Simulation summary

HSE06 hybrid DFT predicts that a (100) slab of Cd2Hg3SeTe4 in Imm2, #44 (9.1 Å film) has a calculated smallest valence-to-conduction band gap at the same k-point of 1.562 eV.
GGA-PBE gives a (10-10) slab of K3P in P63/mmc, #194 (9.9 Å film) a vacuum work function of 1.97 eV.
PET-OMat-S (machine-learned potential) gives Au2GaSn2Bi in P-4m2, #115 a volume of 25.6 Å3/atom.
DFT-LDA predicts that a Zn substitutional on In (Zn_In) (site 3 of 3) in InGaP2 in P3m1, #156 (1 in 9) (remark: doubtful: it includes the strain energy of another functional's geometry) has a ΔE_sub of 0.27 eV.
GGA-PBEsol gives a neutral Nb vacancy (V_Nb) in TaNbC in P3m1, #156 (27-atom cell) an electronic DOS in a window of about ±0.4 eV centered on the Fermi energy of 0.447 states/eV per atom.
GW (G₀W₀@PBEsol) predicts that CuAu-ordered AlGaAs2 in P-4m2, #115 has a calculated VBM–CBM gap of 1.51 eV.
PW91 gives a (001) slab of bcc Mo (7.9 Å film) an electronic DOS in a window of about ±0.2 eV centered on the Fermi energy of 1.395 states/eV per atom.
r2SCAN meta-GGA predicts that a (10-10) slab of LiAuSn2 in P-3m1, #164 (3.8 Å film) has a vacuum work function of 4.31 eV.